DFT results

Within TASK, tetragonal Ba₂BiNbO₆ in #87 is found to have a hole effective mass mh* harmonically averaged over directions of 0.381 m_e. monoclinic XeC₂O₄F₂ in #12 was studied in r2SCAN+D3(BJ) (remark: doubtful), where its hole effective mass mh* harmonically averaged over directions equals 4.996 m_e.